## Ca6Pd5 in C2/m, Cu-for-Pd substitution (Cu_Pd) (site 1 of 3), 1-in-15 replacement
MACE-MPA-0 (machine-learned potential) results
substitution energy: 1.32 eV

## MgPt2In in I4/mmm, (100) facet, t_film = 6.2 Å
PBEsol results
work function: 4.22 eV

## KTcO3 in P2_1/m, (001) facet, t_film = 13.0 Å
HISS results
E_vac − E_CBM: 2.00 eV

## MnFeAl2 in Fm-3m, (110) surface, 8.2 Å film
WC results
net magnetic moment μ: 0.92 μ_B/atom